DFT results

near-interface H interstitial at HfO<sub>2</sub> on GaAs(110), 0.0 Å into the GaAs from interface 2, the lower (110) face of GaAs against HfO2, bonded to 1 H at charge +1, bonded to 1 Hf at charge -1 by hybrid DFT (HSE06) (remark: one site in one model; the defect moves or rebonds away from this site; this method missed its lab check) => isotropic Ga-69 hyperfine coupling of the atom with the most spin (charge state 0) 2388.9 MHz